formula & space group & case & method & result \\
\hline
ZnNi4 & #87 & (101)-oriented surface, film 8.9 angstroms in thickness & optPBE-vdW & work function 4.67 eV \\
NiCaAsN & #129 & (100)-oriented surface, film 5.5 angstroms in thickness & rVV10 & calculated band gap 0.00 eV \\
Al3Pd7 & #12 & - & MACE-MPA-0 (machine-learned potential) & volume 14.9 Å³ per atom \\
SnMnMg & #129 & - & DFT-r2SCAN & lattice constant a 4.305 Å; lattice constant c 6.860 Å \\